* α-cristobalite SiO2 cut along the (101) plane and hydroxylated to 4.9 Q³ Si–OH groups per nm², etch step (*O)3SiF + HCOOH(g) → (*O)2SiF(OCHO) + *OH (HCOOH breaking the Si-O back bond), cell area 1.63 nm²: r2SCAN+rVV10 (remark: charges from the smooth valence density) Bader charge summed over all atoms from the incoming gas in the adsorbed-product configuration -0.15 e
* bare β-Si3N4(0001), reaction GaMe3 → GaMe2* + Me* (dissociative adsorption), cell area 1.50 nm²: r2SCAN+rVV10 (remark: charges from the smooth valence density) total Bader charge of the atoms that came from the gas (with the products adsorbed) -0.03 e